Simulation summary

| Crystal | Symmetry | System | Functional | Remark | Result |
|---|---|---|---|---|---|
| cubic ZnO2 | - | palladium atom occupying a zinc lattice site, on 1 of 16 sublattice sites | AM05+SOC | - | calculated energy separation between the highest filled and lowest empty states 0.676 eV |
| La3Pt2Cu4 | C2/m | - | r2SCAN meta-GGA | - | cell volume per atom 21.2 A^3/atom |
| LuScO3 | Pnma | - | DFT (PBEsol) | - | heat of formation -3.59 eV/atom |
| Mg2AgGaS4 | I-42m | - | DFT (PBEsol) | without LO-TO splitting | highest phonon wavenumber at q = 0 (without LO–TO splitting) 354 cm^-1 |